## tetragonal PoSe (space group P4/mmm, tetragonal)
HSE06 results
average DOS within approximately ±0.4 eV of the Fermi level: 0.447 states/eV per atom

## W2Mo3S2Se8, Ta substituting for W (next to 6 Se) in a sheet, 16.7% Ta
HSE06 results
calculated widest gap in the density of states around E_F: 1.827 eV
calculated electronic gap between occupied and empty levels: 0.000 eV